Formula; Case; Method; Remark; (+3/+1) charge transition level above the a-InGaZn4O7 VBM [eV]
near-interface Sn_Zn plus H in an a-Al2O3/a-InGaZn4O7 stack; 2.3 Å into the amorphous InGaZn4O7 from interface 1; HISS; "one site in one model; the glass itself may hold the carrier; the same calculation in HSE06 missed its lab check"; 3.16